Computed values

monoclinic K<sub>3</sub>CmAs<sub>2</sub>S<sub>8</sub> (C2/c) by r2SCAN+rVV10 → abs(m<sub>s</sub>) on Cm (SOC) 6.56 Bohr magnetons, net spin magnetisation including spin-orbit coupling 6.84 μB per formula unit
orthorhombic Ni2 Pt1 (Immm) by r²SCAN → total magnetic moment per atom 0.67 Bohr magnetons per atom